Computed values

- FeRh5Zn2B2 (space group P4/mbm): r2SCAN closest Rh–B contact distance 2.12 Å, closest Fe–Rh contact distance 2.53 Å, closest Zn–B contact distance 2.57 Å
- monoclinic GeAs (space group C2/m): r2SCAN+rVV10 ratio of bulk to shear moduli (K/G) 1.37, compressional wave velocity 3.60 km/s, v_t 2.19 km/s, average sound velocity 2.42 km/s, Debye temperature 251 K, amorphous limit of the lattice thermal conductivity 0.54 W/mK